## AlGaIn2As4 (Amm2, no. 38)
SevenNet-l3i5 (machine-learned potential) results
volume: 26.6 Å³/atom